Computed values

formula & space group & system & theory & remark & lowest optical phonon at the zone centre (negative if imaginary) [cm⁻¹] \\
\hline
AgAl$_{2}$O$_{3}$Cl & Cm & - & GGA-PBEsol & - & 24.28 \\
BiFeO$_{3}$ & Pm & - & GGA-PBEsol & not the ground state & 76.48 \\
antiperovskite Ca3SnO & Pm-3m & +2.25% biaxial strain in the (110) plane & DFT-LDA & - & 97.46 \\
Mo7Ge & Pm-3 & - & MACE-MPA-0 (machine-learned potential) & - & 90.65 \\